DFT results

CsCrTeO6 (P312)
functional: r2SCAN meta-GGA
formation energy: -1.56 eV/atom

HfRhAl (Pnma)
functional: r2SCAN meta-GGA
formation energy: -0.91 eV/atom

C2H12FN6O3P (Cm)
functional: r2SCAN+rVV10
formation energy: -0.80 eV/atom

Ta3V2Ru (P4/mmm)
functional: r2SCAN meta-GGA
formation energy: -0.23 eV/atom

BaFe(PO4)F2 (P2_1/c)
functional: r2SCAN+U
formation energy: -2.92 eV/atom

FeCoIr2Be2Si2 (P-4m2)
functional: r2SCAN meta-GGA
formation energy: -0.56 eV/atom

Pd12Sn3Si (P4/mmm)
functional: r2SCAN meta-GGA
formation energy: -0.47 eV/atom

antiperovskite Fe3SnC (Pm-3m)
functional: r2SCAN meta-GGA
formation energy: 0.17 eV/atom

GaGeAt (Cmcm)
functional: r2SCAN+rVV10
formation energy: -0.18 eV/atom

MgRh2P2 (I4/mmm)
functional: r2SCAN meta-GGA
formation energy: -0.75 eV/atom

Sr3ScRu2O9 (P-3m1)
functional: r2SCAN meta-GGA
formation energy: -2.52 eV/atom

Zr3Au2 (P4/mmm)
functional: r2SCAN meta-GGA
formation energy: -0.43 eV/atom

ZrNiRuZn (Pmmm)
functional: r2SCAN meta-GGA
formation energy: -0.42 eV/atom

MgPd3Au (C2/c)
functional: r2SCAN meta-GGA
formation energy: -0.43 eV/atom

Tl3Pb2NpS6 (C2/m)
functional: r2SCAN+rVV10
formation energy: -0.86 eV/atom

SrPtGe (P213)
functional: r2SCAN meta-GGA
formation energy: -1.00 eV/atom

Cs3KMn2Cl8 (P-3m1)
functional: r2SCAN+U+rVV10
formation energy: -2.00 eV/atom

NiIr3 (P-6m2)
functional: r2SCAN meta-GGA
formation energy: 0.07 eV/atom

Ca3CoN3 (P6_3/m)
functional: r2SCAN meta-GGA
formation energy: -0.85 eV/atom

Pd4Au3Zn (I4/mmm)
functional: r2SCAN meta-GGA
formation energy: -0.23 eV/atom

LaFeAl11 (C2/m)
functional: r2SCAN meta-GGA
formation energy: -0.19 eV/atom

Na2Pb2MgO6 (C2/m)
functional: r2SCAN meta-GGA
formation energy: -1.59 eV/atom

Fr4AlSbCl12 (P4/mmm)
functional: r2SCAN+rVV10
formation energy: -1.84 eV/atom

Sm5Ru19P12 (P-62m)
functional: r2SCAN meta-GGA
formation energy: -0.93 eV/atom

Cu15Ti2V3S20 (P-42m)
functional: r2SCAN meta-GGA
formation energy: -0.73 eV/atom

BaNiSn (P2_1/c)
functional: r2SCAN meta-GGA
formation energy: -0.50 eV/atom

La2SnGe (P21/m)
functional: r2SCAN meta-GGA
formation energy: -0.91 eV/atom

Ag2SnSbTe4 (P2/m)
functional: r2SCAN+rVV10
formation energy: -0.16 eV/atom

Ti2Co (Cmcm)
functional: r2SCAN meta-GGA
formation energy: -0.19 eV/atom

Mn2Se3 (C2/m)
functional: r2SCAN meta-GGA
formation energy: -0.78 eV/atom

Mg3Au2Ga (Immm)
functional: r2SCAN meta-GGA
formation energy: -0.43 eV/atom

Pd2ZnIn (P4/mmm)
functional: r2SCAN meta-GGA
formation energy: -0.54 eV/atom